Calculated properties

According to r2SCAN meta-GGA, the recoil ejection of F from the surface of fluorinated monoclinic HfO2(-111), with 18.3 F per nm² (kick along the outward normal to the F atom, which has 1 F-Hf bond to the surface and is outermost, 1.31 nm² cell at 0 K) has a length of its F-Hf bond to the surface (before the kick) of 1.88 Å, a Bader charge of the kicked F (before the kick) of -0.64 e and a mean Bader charge of the Hf bonded to it (before the kick) of 2.73 e.